DFT results

We ran RPBE on r²SCAN+rVV10 geometries on a shorted FeCAP made of (001)-oriented Pca21 Hf0.5Zr0.5O2 and W(110) electrodes (8 cation planes thick, ordered alloy, bcc W strained to fit the film, abrupt single-domain model, polarization counted from cubic fluorite, with W in place of all the outermost cations and 1 O added for each outermost cation at its top interface) (remark: not checked against measurements; such voltages were far off in lab checks, mostly with the wrong sign) and found that its built-in voltage V_bi (top minus bottom electron barrier, D = 0) is 0.03 V. When Al(CH3)3I(a) + MoO2I(a) → Al(CH3)2I(a) + MoO2(CH3)I(a) on a Mo(110) surface is calculated with harmonic transition-state theory on RPBE//rev-vdW-DF2 (remark: an adsorbate has partly split; a pose with a barely broken bond is lower; a bond is so stretched that an adsorbate may be little more than its pieces; close to its periodic image, so may depend on the cell's size; the path may rise further; the barrier may be far too high, as the path may not begin at the reactant's lowest pose; only an estimate, as no saddle converged; a reactant or product has no intact minimum), the log₁₀(k_1/s⁻¹), forward step, per site with θ = 1 for each adsorbed reactant, T = 200 °C is 6.7, the log₁₀(k_1/s⁻¹), forward step, per site with θ = 1 for each adsorbed reactant, T = 300 °C is 7.6 and the log₁₀(k_1/s⁻¹), forward step, per site with θ = 1 for each adsorbed reactant, T = 400 °C is 8.2. We ran DFT (PBEsol) on aluminum cluster (n = 4) on a monolayer MoS2 support (non-reacted adsorption configuration) (remark: the same calculation in r2SCAN+rVV10 missed its lab check) and found that its energy of the heaped or upright form less the flat-lying form is 0.54 eV. When the reaction Hf-N-H* + TaCl5 → Hf-N-TaCl4* + HCl (next cycle's ligand exchange; following N-H* + HfCl4 → N-HfCl3* + HCl and then N-HfCl3* + NH3 → N-HfCl2(NH2)* + HCl and then N-HfCl2(NH2)* + NH3 → N-HfCl(NH2)2* + HCl and then N-HfCl(NH2)2* + NH3 → N-Hf(NH2)3* + HCl; the grafted Hf is bonded to one N and two NH2 of the surface) on β-Si3N4(0001) substrate with reactive-site densities of 6.0 NH2/nm² and 6.0 NH/nm² (surface supercell of 1.50 nm²) is calculated with transition-state theory on rev-vdW-DF2//r²SCAN+rVV10 (remark: r2SCAN+rVV10 missed its lab check on barriers; a higher saddle may lie on the way; other bonds change too; the products lie above the transition state), the log₁₀ of the first-order rate constant for reaction from the adsorbed state, in s⁻¹, at 100 °C is 9.1, the log₁₀ of the first-order rate constant for reaction from the adsorbed state, in s⁻¹, at 200 °C is 10.1, the log₁₀ of the first-order rate constant for reaction from the adsorbed state, in s⁻¹, at 300 °C is 10.9 and the log₁₀ of the first-order rate constant for reaction from the adsorbed state, in s⁻¹, at 400 °C is 11.4.